Computed values

hexagonal MoIr6Rh (P-6m2, hexagonal), neutral Ir vacancy (site 1 of 2), 24-atom supercell by r²SCAN → density of electronic states g(E) within roughly 0.4 eV on either side of the Fermi level 0.929 states/eV per atom
monoclinic Sn3Ge7Si2 (Cm, monoclinic) by HSE12 → density of electronic states g(E) within roughly 0.4 eV on either side of the Fermi level 0.006 states/eV per atom
orthorhombic TaNbCu2Al2 (Amm2, orthorhombic), neutral antisite Cu on the Al sublattice (next to 2 Al, 4 Cu, 3 Nb and 3 Ta), 36-atom supercell by rev-vdW-DF2 → density of electronic states g(E) within roughly 0.4 eV on either side of the Fermi level 0.767 states/eV per atom
TiMoNi2Al4 (Pmm2), neutral Al vacancy (next to 4 Al, 2 Mo, 6 Ni and 2 Ti), 32-atom cell by r²SCAN → density of electronic states g(E) within roughly 0.4 eV on either side of the Fermi level 0.629 states/eV per atom
Ba2La2Co4O11 (Pmmm), neutral O vacancy (site 4 of 6), 38-atom cell by r²SCAN → density of electronic states g(E) within roughly 0.4 eV on either side of the Fermi level 0.299 states/eV per atom, spin polarization P close to the Fermi level -50.98 %, total spin magnetic moment of the cell 22.63 μB, largest single-site spin moment (m_max) 2.624 μB
cubic Hf4Co7Ge6 (Im-3m, cubic), Fe substitutional on Ge, sublattice concentration 1/12 by GGA-PBEsol → density of electronic states g(E) within roughly 0.4 eV on either side of the Fermi level 0.497 states/eV per atom, spin polarization P close to the Fermi level 2.17 %, total spin magnetic moment of the cell 2.849 μB, largest single-site spin moment (m_max) 2.087 μB
tetragonal Ti5WZn2 (I4/mmm, tetragonal), Hf substitutional on Ti (next to 8 Ti, 2 W and 4 Zn), sublattice concentration 1/20 by SG4 → density of electronic states g(E) within roughly 0.4 eV on either side of the Fermi level 1.293 states/eV per atom
triclinic Sc3Te2S2 (P-1, triclinic), Br substitutional on S, sublattice concentration 1/10 by r2SCAN+rVV10 → density of electronic states g(E) within roughly 0.4 eV on either side of the Fermi level 0.373 states/eV per atom
Sr2Pt4Si3 (C2) by r²SCAN → density of electronic states g(E) within roughly 0.4 eV on either side of the Fermi level 0.516 states/eV per atom
fcc VH2, W substitutional on vanadium, sublattice concentration 1/16 by TM → density of electronic states g(E) within roughly 0.4 eV on either side of the Fermi level 0.536 states/eV per atom
InB4Sb5 (Cm), neutral Li interstitial, 30-atom cell by TM → density of electronic states g(E) within roughly 0.4 eV on either side of the Fermi level 0.200 states/eV per atom
tetragonal IrPdNi2Si2 (P4mm, tetragonal), Ge substitutional on Si (next to 1 Ir, 4 Ni and 4 Pd), sublattice concentration 1/8 by r²SCAN → density of electronic states g(E) within roughly 0.4 eV on either side of the Fermi level 0.388 states/eV per atom
tetragonal EuGa2Al2 (I4/mmm, tetragonal) by r²SCAN → density of electronic states g(E) within roughly 0.4 eV on either side of the Fermi level 0.576 states/eV per atom, spin polarization P close to the Fermi level 54.89 %, largest single-site spin moment (m_max) 6.506 μB
trigonal TiMo3Se2Te6 (P3m1, trigonal), Sb substitutional on Mo (site 2 of 3), with 11.1% antimony by r2SCAN+rVV10 → density of electronic states g(E) within roughly 0.4 eV on either side of the Fermi level 0.383 states/eV per atom
SrAu4Sb (F-43m), neutral Sb vacancy, 24-atom cell by r²SCAN → density of electronic states g(E) within roughly 0.4 eV on either side of the Fermi level 0.343 states/eV per atom
cubic Tl2TcCl6 (Fm-3m, cubic), neutral antisite Tc on the Tl sublattice, 36-atom supercell by GGA-PBEsol (remark: doubtful: the average over energy may be far from the value at the Fermi level itself, and can even change the other way) → density of electronic states g(E) within roughly 0.4 eV on either side of the Fermi level 0.883 states/eV per atom